First-principles data

PbFeRu₂ in Fm3̄m was studied in DFT-PBE, where its calculated band gap equals 0.0 eV.
Within rev-vdW-DF2, c-BN is found to have a shear modulus (VRH average) of 386.0 GPa, an E_Hill of 864.1 GPa and a ΔE (vs. P6̄m2 phase) of -5.07 meV/atom. Experimentally, it has a shear modulus of 409 GPa (cubic) and a Young's modulus of 850 GPa (cubic, polycrystal, bulk, 100 nm indent depth, nanoindentation).